{"compound": "Ni2In2Te", "space_group": "P-6m2, hexagonal", "method": "PBEsol+DMFT", "highest long-lived on-site d-electron moment in the paramagnetic (PM) phase [Bohr magnetons]": 0.153, "max. instantaneous d moment [Bohr magnetons]": 0.986, "effective mass enhancement": 1.482}
{"compound": "Ti4C2SiSn", "space_group": "P-6m2, hexagonal", "method": "HSE06", "mean density of states in a window of roughly ±0.2 eV centred on EF [states/eV per atom]": 0.312}